Calculated properties

## BaCuAsS4 (I-4, no. 82), neutral As monovacancy, 28-atom simulation cell, with respect to the elemental phases
SCAN+rVV10 results
remark: doubtful: it includes the strain energy of another functional's geometry
defect formation energy: 2.70 eV

## Ag3Zn3In (P63/m), neutral Ag vacancy, 28-atom cell, from the pure elements
DFT (PBEsol) results
defect formation energy: 0.59 eV